| Formula | Case | Theory | Remark | In 3d5/2 core ionization energy (relative to the vacuum level of the surface with no adsorbate, calibrated using one experimental peak) [eV] |
|---|---|---|---|---|
| bare bixbyite In2O3(111) | surface In atom (bonded to 5 O, and to O of the adsorbate; 1.0 Å below the adsorbate-free surface's top heavy atom; one of 2 alike) beside intact adsorbed acetylacetone (enol), coverage 0.56 per nm² | PBEsol ΔSCF on r2SCAN+rVV10 geometries | its calibration, in a metal, may not carry over; at best metastable, as a reacted form is lower | 449.40 |